Computed values

Task: estimate the mBEEF result for orthorhombic Sc2TaRu3Si3 [#38].
Answer: theoretical bandgap 0.00 eV

Q: What does PBEsol give for trigonal Ta2Nb2CN [#156] (-2% biaxial strain in the (11-20) plane)?
A: The density of states within about 0.2 eV of the Fermi energy is 0.361 states/eV per atom, the E(ε) − E(0) is 18.30 meV atom⁻¹ and the mean in-plane stress σ∥ (positive = tensile) is -11.27 GPa.